{"formula": "tetragonal MgS", "sg": "P4₂/mnm, No. 136", "xc": "GGA-PBEsol", "directionally averaged lattice thermal conductivity κL at 300 K [W/mK]": 14.36, "300 K lattice thermal conductivity (LTC) transverse to the c axis [W/mK]": 12.96, "lattice thermal conductivity parallel to c (300 K) [W/mK]": 17.17, "κl,avg (300 K, no isotope scattering) [W/mK]": 14.74}
{"formula": "hexagonal BaZnOS", "sg": "P6₃mc, No. 186", "xc": "PET-MAD-S 1.6 (machine-learned potential)", "directionally averaged lattice thermal conductivity κL at 300 K [W/mK]": 2.913, "300 K lattice thermal conductivity (LTC) transverse to the c axis [W/mK]": 3.018, "lattice thermal conductivity parallel to c (300 K) [W/mK]": 2.704, "κl,avg (300 K, no isotope scattering) [W/mK]": 2.937}
{"formula": "trigonal Y₂O₂Se", "sg": "P3̄m1, No. 164", "xc": "PET-MAD-S 1.6 (machine-learned potential)", "directionally averaged lattice thermal conductivity κL at 300 K [W/mK]": 13.06, "300 K lattice thermal conductivity (LTC) transverse to the c axis [W/mK]": 13.67, "lattice thermal conductivity parallel to c (300 K) [W/mK]": 11.83, "κl,avg (300 K, no isotope scattering) [W/mK]": 13.58}
{"formula": "tetragonal LiBeAs", "sg": "P4/nmm, No. 129", "case": "-1.5% biaxial strain in the (100) plane", "xc": "PET-OMat-S (machine-learned potential)", "directionally averaged lattice thermal conductivity κL at 300 K [W/mK]": 9.503, "300 K lattice thermal conductivity (LTC) transverse to the c axis [W/mK]": 11.31, "lattice thermal conductivity parallel to c (300 K) [W/mK]": 5.880, "κl,avg (300 K, no isotope scattering) [W/mK]": 9.521}
{"formula": "2H-YCuO2", "sg": "P63/mmc", "case": "-1.6% biaxial strain in the (10-10) plane", "xc": "PET-OMat-S (machine-learned potential)", "directionally averaged lattice thermal conductivity κL at 300 K [W/mK]": 14.60, "300 K lattice thermal conductivity (LTC) transverse to the c axis [W/mK]": 13.83, "lattice thermal conductivity parallel to c (300 K) [W/mK]": 16.13, "κl,avg (300 K, no isotope scattering) [W/mK]": 14.73}
{"formula": "antiperovskite Sr3NSb", "sg": "Pm-3m", "xc": "r²SCAN", "directionally averaged lattice thermal conductivity κL at 300 K [W/mK]": 2.793, "κl,avg (300 K, no isotope scattering) [W/mK]": 2.801}
{"formula": "monoclinic Si", "sg": "P2₁/m, No. 11", "xc": "r²SCAN", "remark": "doubtful: two programs disagree under PBEsol", "directionally averaged lattice thermal conductivity κL at 300 K [W/mK]": 60.43, "κl,avg (300 K, no isotope scattering) [W/mK]": 62.84, "expt.": "Si (diamond, Fd-3m): thermal conductivity 1.5 W/(cm K)"}
{"formula": "Na8SeS3", "sg": "Pm-3m", "xc": "r²SCAN", "directionally averaged lattice thermal conductivity κL at 300 K [W/mK]": 3.702, "κl,avg (300 K, no isotope scattering) [W/mK]": 3.724}